Computed values

Formula & Symmetry & System & Method & Result \\
\hline
InSrClBr$_{2}$ & P2$_{1}$/m & biaxially strained by -1.2% in the (001) plane & r2SCAN & average volume per atom 34.1 A^3/atom \\
IrLiRb$_{2}$I$_{6}$ & P-3m1 & 2 GPa & RS-DDH & theoretical energy gap 2.99 eV \\